Simulation summary

CaCdPH [R-3m] (on the lattice of CaZnPH) was studied in r²SCAN, where its computed electronic band gap equals 0.63 eV.
MoMnAs [P4/nmm] was studied in GGA-PBEsol, where its density of states within about 0.4 eV of the Fermi energy equals 0.525 states/eV per atom and its energy relative to the ordered F-43m structure equals 284.5 meV/atom.
Within r²SCAN+rVV10, CuIn2S4 [P63mc] (remark: doubtful: it includes the strain energy of another functional's geometry) is found to have an E_f of -0.57 eV per atom.
AgCu [P4/mmm] (-2.25% uniaxial strain along [110]) was studied in r²SCAN, where its atomic volume equals 14.4 Å³/atom.
Within HSE, Ni2CuSn [Fm-3m] (+1.5% shear strain between [110] and [001]) is found to have a density of states within about 0.2 eV of the Fermi energy of 0.369 states/eV per atom, a ⟨v_F⟩ of 9.090 10⁵ m/s, a strain energy per atom of 0.887 meV/atom and a shear stress of 1.468 GPa.
SrCrFeP2 [I-4m2] was studied in HSE, where its density of states within about 0.2 eV of the Fermi energy equals 0.291 states/eV per atom, its spin polarization near the Fermi level equals -13.06 % and its maximum spin magnetic moment on a single atom equals 2.753 μ_B.
Ba4NiAu [C2/m] was studied in GGA-PBEsol, where its bulk modulus K equals 13 GPa.
CoCu5Al [I4mm] was studied in EAM (force field), where its atomic volume equals 12.5 Å³/atom.
As measured, LaFeO3 (orthorhombic perovskite, Pnma) has a saturation moment per atom of 0.0088 μB (single crystal, in a saturating field, weak ferromagnetic moment of canted antiferromagnet). LaFeO3 [R-3c] (spins up-up-down-down) was studied in SCAN+rVV10, where its total magnetic moment per atom equals 0.00 μB per atom.
SrSnO3 [Imma] (+1% biaxial strain in the (100) plane) was studied in r²SCAN, where its median photon energy of the optical transitions equals 9.296 eV, its strain energy per atom equals 2.508 meV/atom and its average in-plane stress (tensile positive) equals 3.268 GPa.
In4HgTe3 [P2/c] was studied in OFR2 (remark: doubtful: it includes the strain energy of another functional's geometry), where its E_f equals -0.27 eV per atom.
Within r²SCAN+D3(BJ), C20H10N2 [P-1] (at 1.5 GPa) (remark: without LO-TO splitting) is found to have an ω_max(Γ) of 3238 cm-1.
Within GGA-PBEsol, Na2CoNiO4 [C2/m] is found to have a min. Co–1NN distance of 1.914 Å and a distance from Co to its farthest first-shell neighbor of 1.914 Å.
MgZn5S6 [C222] (on the lattice of MgCd5S6) was studied in HSE, where its computed electronic band gap equals 2.62 eV.
Within PBEsol+DMFT, Ca2Co2N3 [C2/m] (at 20 GPa) is found to have a computed electronic band gap of 0.00 eV.
Ti4NbGa3 [I4/mmm] was studied in LDA, where its E_f equals -0.46 eV per atom.
CrB-type NiB was studied in GGA-PBEsol, where its density of states within about 0.2 eV of the Fermi energy equals 0.285 states/eV per atom and its ⟨v_F⟩ equals 4.540 10⁵ m/s.
Within HSE, CdHg2S2Se [Cmc2_1] (at 1.5 GPa) is found to have a computed electronic band gap of 0.87 eV.
PtPdHgIn [Pmmm] was studied in GGA-PBEsol, where its atomic volume equals 17.2 Å³/atom.
Within mBEEF, Ge3SSe3Te2 [P3m1] (-3.6% biaxial strain in the (0001) plane) is found to have a density of states within about 0.2 eV of the Fermi energy of 0.459 states/eV per atom.
Ba2Fe3O5 [Cmmm] (on the lattice of Ba2Cu3O5) was studied in GGA-PBEsol, where its total magnetic moment per atom equals 0.94 μB per atom.
Ti3VC3 [Cmcm] was studied in HISS, where its computed electronic band gap equals 0.00 eV.
Within r²SCAN+rVV10, WSi2 [Pnma] (-0.8% biaxial strain in the (001) plane) is found to have a density of states within about 0.4 eV of the Fermi energy of 0.093 states/eV per atom.
Within HSE, In2Al4As5Sb [P3m1] (-0.5% biaxial strain in the (0001) plane) is found to have a strain component in the direction normal to (0001) of 0.234 %.